Within rev-vdW-DF2//r²SCAN+rVV10, tetrakis(ethylmethylamido)hafnium adsorbed on H-terminated Si(100)-(2×1), one H per surface dimer atom (surface cell area 1.18 nm²) (remark: not checked against measurements) is found to have a molecular adsorption energy (negative if bound) of -0.76 eV. Tricarbonyl(cycloheptatriene)molybdenum adsorbed on a full inhibitor layer of acetic acid (bound by AcOH + OH* → C2H3O2* + H2O; 5.4 per nm²), less one molecule per cell, on a-Al$_{2}$O$_{3}$ slab with 7.2 surface OH per nm² (surface cell area 1.11 nm²) was studied in HSE06-D3(BJ)//r²SCAN+rVV10 (remark: not checked against measurements; one patch of a glass that a learned potential made; the reference layer relaxed to a lower form; the slab has a lower form), where its molecular adsorption energy (negative if bound) equals -0.92 eV. MoOF4 adsorbed on clean C54-TiSi$_{2}$(001) surface (surface cell area 1.57 nm²) was studied in RPBE//r²SCAN+rVV10 (remark: not checked against measurements; a lower, reacted state exists; the slab has a lower form), where its molecular adsorption energy (negative if bound) equals -1.57 eV. Within optB88-vdW//r²SCAN+rVV10, HfI4 adsorbed on a full inhibitor layer of butanal (bound by butanal → C4H8O*; 0.9 per nm²) on amorphous Si3N4 with 4.3 NH2 and 4.3 NH per nm² (1.16 nm² cell) (remark: not checked against measurements; one patch of a glass that a learned potential made; the slab has a lower form) is found to have a molecular adsorption energy (negative if bound) of -1.73 eV. Within r²SCAN+rVV10, tetrakis(dimethylamido)hafnium adsorbed on a full inhibitor layer of butylphosphonic acid (bound by BuPO3H2 + OH* → PC4H10O3* + H2O; 4.5 per nm²) on hydroxylated monoclinic ZrO$_{2}$ ($\bar{1}$11) surface with a bridging OH density of 4.5 nm⁻² (surface cell area 1.33 nm²) (remark: not checked against measurements; the reference layer relaxed to a lower form) is found to have a molecular adsorption energy (negative if bound) of -0.77 eV. Within rev-vdW-DF2//r²SCAN+rVV10, tetrakis(dimethylamido)hafnium adsorbed on a full inhibitor layer of methanesulfonic acid (bound by MeSO3H → CH3SO3* + ½ H2; 5.7 per nm²), less one molecule per cell, on clean Ru(0001) surface (surface cell area 1.57 nm²) (remark: not checked against measurements; the inhibitors move aside, over an unknown barrier) is found to have a molecular adsorption energy (negative if bound) of -1.14 eV. Tetrakis(dimethylamido)hafnium adsorbed on a full inhibitor layer of acetic acid (bound by AcOH → C2H3O2* + ½ H2; 6.7 per nm²), less one molecule per cell, on bare Cu(111) (1.48 nm² cell) was studied in r²SCAN+rVV10 (remark: not checked against measurements), where its molecular adsorption energy (negative if bound) equals -0.89 eV. Tricarbonyl(cycloheptatriene)molybdenum adsorbed on a full inhibitor layer of aniline (bound by aniline → C6H6N* + ½ H2; 2.0 per nm²) on bare W(110) (1.48 nm² cell) was studied in r²SCAN+rVV10 (remark: not checked against measurements), where its molecular adsorption energy (negative if bound) equals -1.21 eV. Within optB88-vdW//r²SCAN+rVV10, SiH2Cl2 adsorbed on adsorbate-free Si$_{0.5}$Ge$_{0.5}$(100) with p(2×2) dimer buckling (surface cell area 1.22 nm²) (remark: not checked against measurements; a lower, reacted state exists; one random arrangement of the alloy) is found to have a molecular adsorption energy (negative if bound) of -0.52 eV. Within optB88-vdW//r²SCAN+rVV10, Mo(CO)6 adsorbed on a full inhibitor layer of trimethoxy(phenyl)silane (bound by SiPh(OMe)3 + H* → SiC8H11O2* + CH4O; 2.1 per nm²), less one molecule per cell, on a-SiO$_{2}$ slab with 4.1 surface OH per nm² (surface cell area 1.45 nm²) (remark: not checked against measurements; one patch of a glass that a learned potential made; the reference layer relaxed to a lower form; the slab has a lower form) is found to have a molecular adsorption energy (negative if bound) of -0.96 eV. Aniline adsorbed on bare Pnma-NiSi(010) (b < a, c) (surface cell area 1.13 nm²) was studied in RPBE//r²SCAN+rVV10 (remark: not checked against measurements; the slab has a lower form), where its molecular adsorption energy (negative if bound) equals -0.32 eV. Tricarbonyl(trimethylenemethane)ruthenium adsorbed on a full inhibitor layer of butanethiol (bound by BuSH + OH* → C4H9S* + H2O; 3.8 per nm²), less one molecule per cell, on amorphous-like RuO$_{2}$ layer on Ru(0001) with 3.8 surface OH per nm² (modelling Ru's native oxide) (surface cell area 1.57 nm²) was studied in rev-vdW-DF2//r²SCAN+rVV10 (remark: not checked against measurements; its electronic state is in doubt; one patch of a glass that a learned potential made; the reference layer relaxed to a lower form), where its molecular adsorption energy (negative if bound) equals -0.50 eV. Within rev-vdW-DF2//r²SCAN+rVV10, WOCl4 adsorbed on pristine TiN(100) (surface cell area 1.16 nm²) (remark: not checked against measurements) is found to have a molecular adsorption energy (negative if bound) of -4.44 eV. Triethylaluminium adsorbed on a full inhibitor layer of aniline (bound by aniline → C6H6N* + ½ H2; 2.6 per nm²), less one molecule per cell, on clean Mo(110) surface (surface cell area 1.54 nm²) was studied in r²SCAN+rVV10 (remark: not checked against measurements), where its molecular adsorption energy (negative if bound) equals -2.23 eV. Within HSE06-D3(BJ)//r²SCAN+rVV10, dimethylbis(methylcyclopentadienyl)hafnium adsorbed on a full inhibitor layer of bis(dimethylamino)dimethylsilane (bound by SiMe2(NMe2)2 + H* → SiC4H12N* + C2H7N; 1.7 per nm²) on a-HfO$_{2}$ slab with 6.7 surface OH per nm² (surface cell area 1.19 nm²) (remark: not checked against measurements; crowded by its periodic images; one patch of a glass that a learned potential made) is found to have a molecular adsorption energy (negative if bound) of -0.82 eV. Within RPBE//r²SCAN+rVV10, tetrakis(dimethylamido)molybdenum adsorbed on bare Pt(111) (1.07 nm² cell) (remark: not checked against measurements; its electronic state is in doubt) is found to have a molecular adsorption energy (negative if bound) of -0.07 eV. Within rev-vdW-DF2//r²SCAN+rVV10, H2 adsorbed on amorphous WO3 with 4.1 OH per nm² (a model of tungsten's native oxide), carrying the product of Mo(CO)6 → Mo(CO)5* + CO (surface cell area 1.46 nm²) (remark: not checked against measurements; one patch of a glass that a learned potential made; the precursor's own reaction is doubtful) is found to have a molecular adsorption energy (negative if bound) of -0.11 eV. (1,3-cyclohexadiene)(p-cymene)ruthenium adsorbed on (3 NH$_{2}$ + 1 NH$_{3}$) per 4 top Al atoms on AlN(0001) (surface cell area 1.00 nm²) was studied in HSE06-D3(BJ)//r²SCAN+rVV10 (remark: not checked against measurements; crowded by its periodic images; the polar slab has an unscreened field), where its molecular adsorption energy (negative if bound) equals -0.95 eV. Within r²SCAN+rVV10, pentakis(dimethylamido)tantalum adsorbed on Cu$_{2}$O(100) slab with 5.6 bridge-bonded OH per nm² (native Cu oxide model) (surface cell area 1.43 nm²) (remark: not checked against measurements) is found to have a molecular adsorption energy (negative if bound) of -1.23 eV.